DFT results

A neutral titanium self-interstitial (Ti(i)) in Ti3InN2 [P6_3/mmc] (supercell size: 48 atoms) was studied in r²SCAN, where its maximum displacement of a host atom from its unrelaxed position equals 0.421 angstrom.
A neutral xenon interstitial defect (Xe(i)) in MgHfO3 [R-3] (supercell size: 70 atoms) was studied in r²SCAN, where its maximum displacement of a host atom from its unrelaxed position equals 1.193 angstrom.
Within r²SCAN, a neutral nitrogen interstitial defect (N(i)) in TiPdIn [P6_3/mmc] (supercell size: 36 atoms) is found to have a maximum displacement of a host atom from its unrelaxed position of 0.344 angstrom.
Within r2SCAN+D3(BJ), a neutral He interstitial in VAl2Cl8 [C2/c] (44-atom cell) is found to have a maximum displacement of a host atom from its unrelaxed position of 0.783 angstrom.
A neutral Pd-on-Hf antisite (14-fold site) in Hf2Pd [Fd-3m] (24-atom cell) was studied in r²SCAN, where its maximum displacement of a host atom from its unrelaxed position equals 0.078 angstrom.
Within r²SCAN, a neutral lithium interstitial defect (Li(i)) in Cs3Na3As2 [R-3m] (supercell size: 32 atoms) is found to have a maximum displacement of a host atom from its unrelaxed position of 1.005 angstrom.
Within PBEsol, a neutral fluorine self-interstitial (F(i)) in Fr2NiF6 [Fm-3m] (supercell size: 36 atoms) is found to have a maximum displacement of a host atom from its unrelaxed position of 0.041 angstrom.
Within r²SCAN, the neutral lanthanum vacancy (V(La)) (16-fold site) in La4SbN2 [P2_1/m] (supercell size: 28 atoms) is found to have a maximum displacement of a host atom from its unrelaxed position of 0.376 angstrom.
A neutral carbon self-interstitial (C(i)) in Hf3NbC4 [Cmmm] (supercell size: 32 atoms) was studied in r²SCAN, where its maximum displacement of a host atom from its unrelaxed position equals 0.463 angstrom.
Within r²SCAN, a neutral lithium interstitial defect (Li(i)) in MgCu2O4 [Imma] (supercell size: 28 atoms) is found to have a maximum displacement of a host atom from its unrelaxed position of 1.668 angstrom.
Within r²SCAN, a neutral hydrogen interstitial defect (H(i)) in Ca2Pd3Bi [R-3m] (supercell size: 24 atoms) is found to have a maximum displacement of a host atom from its unrelaxed position of 0.089 angstrom.
A neutral C interstitial in Y8CP3Se3 [R-3m] (30-atom cell) was studied in r²SCAN, where its maximum displacement of a host atom from its unrelaxed position equals 0.664 angstrom.